DFT results

When orthorhombic ZnCu2BSe3Br (230) (Pmn21, orthorhombic) is calculated with DFT (r2SCAN) (remark: perhaps lowered by a distortion), the surface energy is 0.27 J/m².